Calculated properties

When the (11-20) surface of Ba3Sr in P-6m2 (8.6 Å film) is calculated with rev-vdW-DF2, the work function is 2.49 eV. We ran HSE06+D3 on a free-standing 2D crystal of rhombohedral MgPSe$_{3}$ in No. 148 (thickness of 2 layers) and found that its ionization energy is 6.59 eV. When a substitutional silver impurity at the gold site (Ag$_{\mathrm{Au}}$) in monoclinic AuCoS$_{2}$ in No. 13 (sublattice concentration 1/8) is calculated with HSE06, the substitution energy is -0.16 eV. When a substitutional oxygen impurity at the nitrogen site (O$_{\mathrm{N}}$) in monoclinic Al$_{4}$NP$_{3}$ in No. 8 (doped with 16.7% oxygen) is calculated with r²SCAN, the calculated widest gap near the Fermi level is 1.064 eV and the calculated gap between filled and empty levels is 0.000 eV. When the (010) surface of rhombohedral MgHg$_{4}$Te$_{5}$ in No. 160 (film thickness 9.2 Å) is calculated with optPBE-vdW, the electron affinity is 4.36 eV. When a neutral vacancy on the gold sublattice (V$_{\mathrm{Au}}$) (next to 4 Al, 6 Au, 3 Mg and 1 Sc) in rhombohedral MgScAu$_{4}$Al$_{2}$ in No. 166 (vs. pure elements, 32 atoms/cell) is calculated with r²SCAN, the defect formation energy is 0.80 eV. We ran optB88-vdW on a slab model of the (100) surface of SrScP (≈10-Å-thick layer with the outermost Sc substituted by Y, indices in the ordered crystal's lattice basis) and found that its density of states within about 0.2 eV of the Fermi level is 0.844 states/eV per atom. We ran vdW-DF-cx on the (110) surface of monoclinic In$_{2}$V$_{2}$O$_{7}$ in No. 12 (film thickness 10.3 Å) and found that its electron affinity is 4.95 eV. We ran r²SCAN on Mg4Hg6Te5S3Se2 in C2 and found that its energy of formation is -0.62 eV/atom. We ran r²SCAN on rhombohedral Sc$_{3}$Zr$_{5}$N$_{8}$ in No. 166 and found that its density of states within about 0.4 eV of the Fermi level is 0.265 states/eV per atom. We ran PET-OMAD-S (machine-learned potential) on tetragonal CaRh$_{2}$GaGe in No. 129 and found that its volume is 17.5 Å³/atom. We ran PBEsol on monoclinic InSnAu$_{4}$Sb$_{2}$Bi$_{4}$ in No. 6 and found that its mean distance from In to its 4 nearest neighbours is 2.866 Å and its mean distance from Sn to its 4 nearest neighbours is 2.873 Å. We ran HSE06 on a substitutional nickel impurity at the cobalt site (Ni$_{\mathrm{Co}}$) in monoclinic La$_{3}$Co$_{2}$Sn$_{7}$ in No. 10 (sublattice concentration 1/4) and found that its density of states within about 0.4 eV of the Fermi level is 0.431 states/eV per atom. When Rh2Si in Pnma is calculated with r2SCAN+rVV10, the density of states within about 0.4 eV of the Fermi level is 0.638 states/eV per atom. We ran HSE06 on the (110) surface of double perovskite CaHe$_{2}$ZrF$_{6}$ (film thickness 6.0 Å) and found that its surface energy is 0.46 J/m2. When Mg5ZnGe3O12 in P1 is calculated with r²SCAN (remark: doubtful), the hole mass (harmonic mean over directions) is 5.615 m_e. We ran r²SCAN on the (100) surface of TiNi8 in I4/mmm (11.1 Å film) and found that its mean distance to the nearest neighbour is 2.443 Å, its distance between the film's outermost nuclei is 9.864 Å and its shortest distance between two atoms is 2.390 Å. When a neutral silver antisite on the manganese site (Ag$_{\mathrm{Mn}}$) in monoclinic MgAg$_{2}$MnO$_{4}$ in No. 10 (32-atom supercell) is calculated with TASK, the net spin moment of the cell is 9.922 μB and the largest spin moment on one atom is 3.156 μB. We ran PBEsol on a neutral Cd vacancy (site 3 of 4) in Cd4ZnSeTe4 in Cm (30-atom cell) (remark: doubtful) and found that its net spin moment of the cell is 0.437 μB and its largest spin moment on one atom is 0.043 μB. We ran MS-PBEl on a substitutional germanium impurity at the carbon site (Ge$_{\mathrm{C}}$) (next to 1 Ti and 3 W) in trigonal WTiSiC$_{3}$ in No. 156 (sublattice concentration 1/12) and found that its density of states within about 0.4 eV of the Fermi level is 0.318 states/eV per atom. When cubic Rb$_{2}$IrF$_{6}$ in No. 225 is calculated with HSE06, the largest spin moment on one atom is 0.788 μB. We ran r²SCAN on the (100) surface of LaRuSn3 in I4mm (7.1 Å film) and found that its work function is 4.09 eV. When the (11$\bar{2}$0) surface of rhombohedral Ag$_{2}$GaAl$_{4}$ in No. 166 (film thickness 4.5 Å) is calculated with MS-PBEl, the calculated band gap is 0.00 eV. When the (100) surface of tetragonal Mg$_{2}$SnSiAs$_{4}$ in No. 82 (film thickness 15.0 Å) is calculated with HSE06, the electron affinity is 3.54 eV. When orthorhombic Ca$_{2}$GaAl in No. 63 is calculated with r²SCAN, the lattice constant a is 9.260 Å, the lattice constant b is 7.665 Å and the lattice constant c is 5.539 Å. We ran HSE06 on tetragonal ZrTiNb$_{2}$Ni$_{4}$Si$_{8}$ in No. 107 (remark: doubtful: it includes the strain energy of another functional's geometry) and found that its energy of formation is -0.62 eV/atom. When a neutral vacancy on the indium sublattice (V$_{\mathrm{In}}$) in monoclinic InAlI$_{4}$ in No. 11 (24-atom supercell) is calculated with HSE06, the calculated widest gap near the Fermi level is 2.649 eV, the calculated gap between filled and empty levels is 0.750 eV, the net spin moment of the cell is 1 μB and the largest spin moment on one atom is 0.337 μB. When trigonal MgRhGa in No. 157 is calculated with mBEEF, the density of states within about 0.4 eV of the Fermi level is 0.368 states/eV per atom. When Ti6ZnAl in Pm-3 is calculated with AM05, the density of states within about 0.4 eV of the Fermi level is 1.246 states/eV per atom. When a substitutional tin impurity at the aluminum site (Sn$_{\mathrm{Al}}$) (site 1 of 3) in tetragonal Co$_{4}$CuAl$_{5}$ in No. 123 (doped with 4% tin) is calculated with r²SCAN, the lattice constant a is 2.836 Å, the lattice constant c is 14.57 Å, the mean distance from the doped site to its 8 nearest neighbours is 2.508 Å and the change in volume per atom is 1.319 %. When a substitutional bromine impurity at the boron site (Br$_{\mathrm{B}}$) in Cr23C6-type Co$_{20}$Al$_{3}$B$_{6}$ (sublattice concentration 1/6) is calculated with LDA (remark: doubtful: it includes the strain energy of another functional's geometry), the substitution energy is 4.50 eV. We ran r²SCAN on a substitutional rhenium impurity at the silver site (Re$_{\mathrm{Ag}}$) in cubic PtAg$_{3}$ in No. 221 (sublattice concentration 1/24) and found that its substitution energy is 2.12 eV.